DFT results

With GGA-PBEsol, we obtain for AlB3P4 (P-43m) (+1.5% axial strain along [111] at fixed cross-section) a lowest optical phonon at the zone centre (negative if imaginary) of 209.2 cm⁻¹.

With PET-MAD-S 1.6+D3(BJ) (machine-learned potential), we obtain for Ga4TeSeS2 (P3m1) (-3% (0001) biaxial strain) a lowest optical phonon at the zone centre (negative if imaginary) of 20.27 cm⁻¹.

With LDA, we obtain for purple plague (AuAl2) (Fm-3m) a lowest optical phonon at the zone centre (negative if imaginary) of 234.4 cm⁻¹.

Calculations on Hf5PbBa4O15 (P4/mmm) with MACE-MPA-0 (machine-learned potential) yield a lowest optical phonon at the zone centre (negative if imaginary) of -73.21 cm⁻¹.